Calculated properties

| crystal | symmetry | system | functional | remark | result |
|---|---|---|---|---|---|
| Cu3AuGa | Pnma, No. 62 | - | r2SCAN | - | magnetic moment 0.00 μB per atom |
| BaMg5Sb4 | P-3m1 | neutral Mg vacancy, Mg-rich | r2SCAN+rVV10 | - | formation energy 1.86 eV |
| Bi2NiO6 | P42/mnm | - | HSEsol | - | largest atomic moment 1.70 μB; magnetisation 0.00 T; lead of parallel spins over the best other order -10 meV per magnetic atom |
| (10-10) GdHg3 surface | P6_3/mmc, No. 194 | - | r2SCAN | on (10−10), N next to Gd, H to Gd and Hg | barrier to splitting adsorbed NH3 in r2SCAN 1.42 eV; barrier to splitting gaseous NH3 in r2SCAN 0.72 eV; energy of NH3's fragments side by side in r2SCAN 0.18 eV; transition-state energy for splitting NH3 in r2SCAN 0.723 eV |